ZrB2 [P6/mmm, no. 191], C trapped at a vacancy of Zr, C adjacent to 3 B, with B of the host shifted off the regular lattice sites by r2SCAN+rVV10 on rescaled r2SCAN geometries (remark: not checked against measurements) => binding energy of interstitial carbon to the vacancy excluding ZPE (positive for attraction) 1.19 eV, Eb(C–vacancy) for interstitial C (positive = bound, incl. r²SCAN ZPE) 1.24 eV